Computed values

1. amorphous Al2O3 with 7.2 OH per nm², reaction O-H* + Hf(MeCp)2Me(OMe) → O-Hf(MeCp)2(OMe)* + CH4 (Hf(MeCp)2Me(OMe) = methoxo(methyl)bis(methylcyclopentadienyl)hafnium), 2.22 nm² cell, gas at 10 Pa: transition-state theory on ωB97M-V//r²SCAN+rVV10 (remark: r2SCAN+rVV10 missed its lab check on sticking probabilities; includes a rearrangement of the surface; one patch of a glass that a learned potential made; the slab has a lower form) log10 of the net rate per site in s⁻¹, ignoring competing reactions (150 °C) 3.4, log10 of the net rate per site in s⁻¹, ignoring competing reactions (250 °C) 1.8, log10 of the net rate per site in s⁻¹, ignoring competing reactions (350 °C) 0.6, log10 of the net rate per site in s⁻¹, ignoring competing reactions (450 °C) -0.2
2. SiOCH, modeled as methylated amorphous SiO<sub>2</sub> with 2.8 Si-CH<sub>3</sub> and 1.4 OH per nm², reaction [C2H3O2]* + Ru(PhEt)(Et-chd) → [C2H3O2]Ru(PhEt)* + Et-chd (Ru(PhEt)(Et-chd) = (1-ethyl-1,4-cyclohexadiene)(ethylbenzene)ruthenium) at a full inhibitor layer of acetic acid (bound by AcOH + OH* → C2H3O2* + H2O; 0.7 per nm²), supercell area 1.45 nm², p<sub>gas</sub> = 10 Pa: transition-state theory on rev-vdW-DF2//r²SCAN+rVV10 (remark: not checked against measurements; crowded by its periodic images; no saddle was found; one patch of a glass that a learned potential made; the products lie above the transition state; the slab may have a lower form; with estimated vibrations) log10 of the net rate per site in s⁻¹, ignoring competing reactions (150 °C) -34.5, log10 of the net rate per site in s⁻¹, ignoring competing reactions (250 °C) -27.9, log10 of the net rate per site in s⁻¹, ignoring competing reactions (350 °C) -23.4
3. bare W(110), reaction [C2H5O]* + Mo(PhEt)2 → [C2H5O]Mo(PhEt)* + PhEt (Mo(PhEt)2 = bis(ethylbenzene)molybdenum) at a full inhibitor layer of ethanol (bound by EtOH → C2H5O* + ½ H2; 6.7 per nm²), less one molecule per cell,, 1.48 nm² cell, gas at 10 Pa: transition-state theory on r²SCAN+rVV10 (remark: not checked against measurements; from a constrained structure, not a true saddle; the reference layer relaxed to a lower form; with estimated vibrations) log10 of the net rate per site in s⁻¹, ignoring competing reactions (150 °C) -29.7, log10 of the net rate per site in s⁻¹, ignoring competing reactions (250 °C) -24.6, log10 of the net rate per site in s⁻¹, ignoring competing reactions (350 °C) -21.0
4. a-HfO<sub>2</sub> with a surface OH coverage of 6.7 per nm², reaction O-H* + Hf(NMe2)4 → O-Hf(NMe2)3* + HNMe2 (Hf(NMe2)4 = tetrakis(dimethylamido)hafnium) at a full inhibitor layer of iodoethane (bound by EtI → C2H5* + I*; 1.7 per nm²), less one molecule per cell,, supercell area 1.19 nm², p<sub>gas</sub> = 10 Pa: transition-state theory on ωB97M-V//r²SCAN+rVV10 (remark: not checked against measurements; one patch of a glass that a learned potential made; other bonds change too; with estimated vibrations) log10 of the net rate per site in s⁻¹, ignoring competing reactions (150 °C) 4.1, log10 of the net rate per site in s⁻¹, ignoring competing reactions (250 °C) 4.1, log10 of the net rate per site in s⁻¹, ignoring competing reactions (350 °C) 3.7
5. bare Ru(0001), reaction RuCp2 → C10H9Ru* + H* (by C-H scission; RuCp2 = bis(cyclopentadienyl)ruthenium) at a full inhibitor layer of ethanol (bound by EtOH → C2H5O* + ½ H2; 5.7 per nm²), less one molecule per cell,, 1.57 nm² cell, gas at 10 Pa: transition-state theory on r²SCAN+rVV10 (remark: not checked against measurements; assumes that the H is carried off; from a constrained structure, not a true saddle; the inhibitors move aside, over an unknown barrier; the top may be a constrained point on the way into the layer; with estimated vibrations) log10 of the net rate per site in s⁻¹, ignoring competing reactions (150 °C) 3.3, log10 of the net rate per site in s⁻¹, ignoring competing reactions (250 °C) 2.6, log10 of the net rate per site in s⁻¹, ignoring competing reactions (350 °C) 2.2
6. amorphous Si<sub>3</sub>N<sub>4</sub>, surface groups: 4.3 NH<sub>2</sub>/nm² + 4.3 NH/nm², reaction [C2H3O2]* + Mo(PhEt)2 → [C2H3O2]Mo(PhEt)* + PhEt (Mo(PhEt)2 = bis(ethylbenzene)molybdenum) at a full inhibitor layer of acetic acid (bound by AcOH + NH2* → C2H3O2* + NH3; 4.3 per nm²), supercell area 1.16 nm², p<sub>gas</sub> = 10 Pa: transition-state theory on optB88-vdW//r²SCAN+rVV10 (remark: not checked against measurements; crowded by its periodic images; from a constrained structure, not a true saddle; its edge-sharing tetrahedra may be unusually reactive; one patch of a glass that a learned potential made; the slab has a lower form; the top may be a constrained point on the way into the layer; with estimated vibrations) log10 of the net rate per site in s⁻¹, ignoring competing reactions (150 °C) -17.8, log10 of the net rate per site in s⁻¹, ignoring competing reactions (250 °C) -15.0, log10 of the net rate per site in s⁻¹, ignoring competing reactions (350 °C) -13.0
7. TiN(111) with a full monolayer of O at the next-layer N lattice sites and 1/3 ML H bonded to O, reaction O-H* + MoOCl4 → O-MoCl4(OH)*, supercell area 0.93 nm², p<sub>gas</sub> = 10 Pa: transition-state theory on rev-vdW-DF2//r²SCAN+rVV10 (remark: this method missed its lab check on sticking probabilities; includes a rearrangement of the surface; the product can fall back, so it assumes a further step that takes 1 s) log10 of the net rate per site in s⁻¹, ignoring competing reactions (150 °C) -5.5, log10 of the net rate per site in s⁻¹, ignoring competing reactions (250 °C) -4.8, log10 of the net rate per site in s⁻¹, ignoring competing reactions (350 °C) -6.0, log10 of the net rate per site in s⁻¹, ignoring competing reactions (450 °C) -7.0
8. a-TiO<sub>2</sub> with a surface OH coverage of 4.1 per nm², reaction O-H* + MoOF4 → O-MoOF3* + HF, supercell area 1.46 nm², p<sub>gas</sub> = 10 Pa: transition-state theory on optB88-vdW//r²SCAN+rVV10 (remark: r2SCAN+rVV10 missed its lab check on sticking probabilities; one patch of a glass that a learned potential made) log10 of the net rate per site in s⁻¹, ignoring competing reactions (150 °C) 4.3, log10 of the net rate per site in s⁻¹, ignoring competing reactions (250 °C) 4.2, log10 of the net rate per site in s⁻¹, ignoring competing reactions (350 °C) 3.8, log10 of the net rate per site in s⁻¹, ignoring competing reactions (450 °C) 3.3
9. clean Cu(111), reaction HfI4 → HfI3* + I* at a full inhibitor layer of acetylacetone (enol) (bound by Hacac → C5H7O2* + ½ H2; 2.7 per nm²), supercell area 1.48 nm², p<sub>gas</sub> = 10 Pa: transition-state theory on rev-vdW-DF2//r²SCAN+rVV10 (remark: not checked against measurements; from a constrained structure, not a true saddle; the inhibitors move aside, over an unknown barrier; the rate leaves out the wait in a deeper state, so may be far too fast; the top may be a constrained point on the way into the layer; with estimated vibrations) log10 of the net rate per site in s⁻¹, ignoring competing reactions (150 °C) -1.7, log10 of the net rate per site in s⁻¹, ignoring competing reactions (250 °C) -1.8, log10 of the net rate per site in s⁻¹, ignoring competing reactions (350 °C) -1.8
10. a-Ta<sub>2</sub>O<sub>5</sub> with a surface OH coverage of 4.7 per nm², reaction [C4H9S]* + Hf(NMe2)4 → NMe2* + [C4H9S]Hf(NMe2)3 (Hf(NMe2)4 = tetrakis(dimethylamido)hafnium) at a full inhibitor layer of butanethiol (bound by BuSH + OH* → C4H9S* + H2O; 3.1 per nm²), supercell area 1.27 nm², p<sub>gas</sub> = 10 Pa: transition-state theory on optB88-vdW//r²SCAN+rVV10 (remark: not checked against measurements; no saddle was found; one patch of a glass that a learned potential made; the adsorbed product is only the whole precursor, with a bridging ligand; the products lie above the transition state; the slab has a lower form; with estimated vibrations) log10 of the net rate per site in s⁻¹, ignoring competing reactions (150 °C) 3.0, log10 of the net rate per site in s⁻¹, ignoring competing reactions (250 °C) 3.0, log10 of the net rate per site in s⁻¹, ignoring competing reactions (350 °C) 3.1
11. bare Mo(110), reaction MoO2Cl2 → MoO2Cl* + Cl* at a full inhibitor layer of 3-hexyne (bound by hexyne → C6H9* + ½ H2; 3.3 per nm²), 1.54 nm² cell, gas at 10 Pa: transition-state theory on rev-vdW-DF2//r²SCAN+rVV10 (remark: not checked against measurements; from a constrained structure, not a true saddle; the adsorbed precursor is ionized, so this holds only at about one per cell; the top may be a constrained point on the way into the layer; with estimated vibrations) log10 of the net rate per site in s⁻¹, ignoring competing reactions (250 °C) -3.5, log10 of the net rate per site in s⁻¹, ignoring competing reactions (400 °C) -2.9, log10 of the net rate per site in s⁻¹, ignoring competing reactions (550 °C) -2.5
12. Cu<sub>2</sub>O(100) with a bridging OH density of 5.6 nm⁻², as a model of the native oxide on Cu, reaction Hf(NMe2)4 → Hf(NMe2)3* + NMe2* (Hf(NMe2)4 = tetrakis(dimethylamido)hafnium) at a full inhibitor layer of acetic acid (bound by AcOH + OH* → C2H3O2* + H2O; 5.6 per nm²), supercell area 1.43 nm², p<sub>gas</sub> = 10 Pa: transition-state theory on optB88-vdW//r²SCAN+rVV10 (remark: not checked against measurements; a surface atom is drawn up, over an unknown barrier; from a constrained structure, not a true saddle; in the adsorbed product the ligand only bridges to the surface; its electronic state is in doubt; the product can fall back, so it assumes a further step that takes 1 s; with estimated vibrations) log10 of the net rate per site in s⁻¹, ignoring competing reactions (150 °C) -36.0, log10 of the net rate per site in s⁻¹, ignoring competing reactions (250 °C) -32.9, log10 of the net rate per site in s⁻¹, ignoring competing reactions (350 °C) -30.7